Simulation summary

[B3LYP-D4/C-PCM] ClO⁻-mediated Si–H bond oxidation of the SiGe model cluster SiH(GeH3)2–H in aqueous solution, with 3 extra water molecules treated explicitly, 1 mol L⁻¹ etchant, oxidation via a multistep mechanism (remark: this method missed its lab check; only the oxidant's O transfer was searched, and its Cl transfer may be much faster): ΔG at 25 °C from the lower to the upper of the two points defining the ωB97M-V barrier = 76.8 kJ/mol
[B3LYP-D4/C-PCM] wet-etch step in which aqueous F⁻ together with NH4⁺ breaks the Si-O bond of Si(OSiH3)(OH)F-OSiH3 (cluster model for SiO2), microsolvated by 3 additional H2O, c(preassociated etchant) = 1 mol/L, associative path (remark: this method missed its lab check): ΔG at 25 °C from the lower to the upper of the two points defining the ωB97M-V barrier = 59.4 kJ/mol
[B3LYP-D4/C-PCM] the aqueous cleavage of the Si-Ge bond of Si(OH)3-Ge(SiH3)3 (a cluster model of SiGe) by OH⁻, 3 further explicit waters, etchant at 1 mol/L, associative path (remark: this method missed its lab check; ωB97M-V's barriers for Ge and SiGe are far above those from measured etch rates): ΔG at 25 °C from the lower to the upper of the two points defining the ωB97M-V barrier = 68.2 kJ/mol
[B3LYP-D4/C-PCM] aqueous Si-N bond cleavage of Si(NH2)2-NH in the Si(NH2)2NH(SiH2NH)3 ring (silicon nitride cluster model) by HF with H3O⁺, microsolvated by 3 additional H2O, c(preassociated etchant) = 1 mol/L, associative path (remark: this method missed its lab check; another path, with a much lower barrier, may be taken instead; ωB97M-V's Si-N barriers are far below those from measured etch rates): ΔG at 25 °C from the lower to the upper of the two points defining the ωB97M-V barrier = 37.0 kJ/mol
[B3LYP-D4/C-PCM] the aqueous cleavage of the Si-O bond of Si-OH at a bridgehead of the cage Si(OSiH2O)3SiH (a cluster model of SiO2) by water (helped by H3PO4), 3 further explicit waters, etchant at 1 mol/L, associative path (remark: this method missed its lab check): ΔG at 25 °C from the lower to the upper of the two points defining the ωB97M-V barrier = 81.0 kJ/mol
[B3LYP-D4/C-PCM] Ta–N bond cleavage in TaO(OH)2-NHTaO(OH)2 (a cluster model of an oxidized tantalum nitride surface) by OH⁻ in aqueous solution, hydrolytic pathway, 1 M etchant, 3 added explicit waters (remark: this method missed its lab check; the metal has fewer neighbors than in many solids, so may react far more easily than its film; the metal may hold too few waters; ωB97M-V's barriers on metals are below measured ones; forms with a further bridge, which can be much lower, were left out): ΔG at 25 °C from the lower to the upper of the two points defining the ωB97M-V barrier = 35.9 kJ/mol
[B3LYP-D4/C-PCM] aqueous In(OH)F(H2O)-NHIn(OH)2(H2O) + H3PO4 reaction (In–N cleavage, InN cluster model), 1 M etchant, 3 more waters treated explicitly, bond from the metal to the incoming group forms first (remark: this method missed its lab check; the metal has fewer neighbors than in many solids, so may react far more easily than its film; the metal may hold too few waters; ωB97M-V's barriers on metals are below measured ones; forms with a further bridge, which can be much lower, were left out): ΔG at 25 °C from the lower to the upper of the two points defining the ωB97M-V barrier = 78.0 kJ/mol
[B3LYP-D4/C-PCM] the aqueous cleavage of the Si-O bond of SiF3-OSiH3 (a cluster model of SiO2) by OH⁻, 4 further explicit waters, etchant at 1 mol/L, associative path (remark: this method missed its lab check): ΔG at 25 °C from the lower to the upper of the two points defining the ωB97M-V barrier = 60.7 kJ/mol
[B3LYP-D4/C-PCM] breaking of the Si–C bond in Si(OH)F2-CH2SiH3 (model cluster for SiC or SiCO) by aqueous H3PO4, microsolvated by 3 extra waters, 1 mol/L etchant, associative route (remark: this method missed its lab check): ΔG at 25 °C from the lower to the upper of the two points defining the ωB97M-V barrier = 168.1 kJ/mol
[B3LYP-D4/C-PCM] aqueous cleavage of the Si-O bond of Si(OH)3-OGe(OH)3 (a cluster model of SiGe's oxide) by HF2⁻ with NH4⁺, microsolvated by 3 additional H2O, c(preassociated etchant) = 1 mol/L, associative path (remark: this method missed its lab check): ΔG at 25 °C from the lower to the upper of the two points defining the ωB97M-V barrier = 55.8 kJ/mol
[B3LYP-D4/C-PCM] the aqueous cleavage of the Ge-Ge bond of GeH(OH)2-GeH3 (a cluster model of germanium) by OH⁻ with N(CH3)4⁺, 3 further explicit waters, etchant at 1 mol/L, its parts already together, associative path (remark: this method missed its lab check; ωB97M-V's barriers for Ge and SiGe are far above those from measured etch rates): ΔG at 25 °C from the lower to the upper of the two points defining the ωB97M-V barrier = 72.6 kJ/mol
[B3LYP-D4/C-PCM] the aqueous oxidation of the Ge-Ge bond of Ge(GeH3)2(OH)-GeH3 (a cluster model of germanium) by H2O2 with F⁻, 3 further explicit waters, etchant at 1 mol/L, its parts already together, multistep oxidation (remark: this method missed its lab check; ωB97M-V's barriers for Ge and SiGe are far above those from measured etch rates): ΔG at 25 °C from the lower to the upper of the two points defining the ωB97M-V barrier = 112.8 kJ/mol
[B3LYP-D4/C-PCM] Mo–O bond-breaking step in the wet etching of MoO3 (modeled by the MoO2(OH)-OMoO2OH cluster) by aqueous HO2⁻ with retention of the etchant's O–O bond, 1 M etchant, 3 more waters treated explicitly, bond from the metal to the incoming group forms first (remark: this method missed its lab check; the metal has fewer neighbors than in many solids, so may react far more easily than its film; the metal may hold too few waters; ωB97M-V's barriers on metals are below measured ones; forms with a further bridge, which can be much lower, were left out): ΔG at 25 °C from the lower to the upper of the two points defining the ωB97M-V barrier = 65.4 kJ/mol
[B3LYP-D4/C-PCM] Si–Ge bond oxidation reaction between Si(GeH3)2(OH)-GeH3 (cluster representation of SiGe) and the aqueous H2O2/NH3 system, 3 extra explicit H2O, preassociated etchant at 1 mol/L, multistep oxidation (remark: this method missed its lab check; ωB97M-V's barriers for Ge and SiGe are far above those from measured etch rates): ΔG at 25 °C from the lower to the upper of the two points defining the ωB97M-V barrier = 71.5 kJ/mol
[B3LYP-D4/C-PCM] aqueous cleavage of the Si-N bond of Si(OPO(OH)2)(OH)2-NHSiH3 (a cluster model of nitride in phosphoric acid) by HO2⁻ (keeping its O-O bond), microsolvated by 3 extra waters, 1 mol/L etchant, associative route (remark: this method missed its lab check; ωB97M-V's Si-N barriers are far below those from measured etch rates): ΔG at 25 °C from the lower to the upper of the two points defining the ωB97M-V barrier = 66.1 kJ/mol
[B3LYP-D4/C-PCM] H3PO4-promoted Si–N hydrolysis of the silicon nitride model cluster Si(NHSiH3)2F-NHSiH3 in water, microsolvated by 3 extra waters, 1 mol/L etchant, associative route (remark: this method missed its lab check; ωB97M-V's Si-N barriers are far below those from measured etch rates): ΔG at 25 °C from the lower to the upper of the two points defining the ωB97M-V barrier = 44.4 kJ/mol